According to r2SCAN+U+rVV10, Cs3MnBr7 (space group P4/mbm) has a calculated VBM–CBM gap of 0.47 eV.